First-principles data

| Crystal | Symmetry | Case | Theory | Transition level above valence band (+1/-1) [eV] | Transition level below conduction band (+1/-1) [eV] |
|---|---|---|---|---|---|
| Ruddlesden-Popper strontium orthotitanate | I4/mmm | Li(Sr) | HSE06 | 0.85 | 2.67 |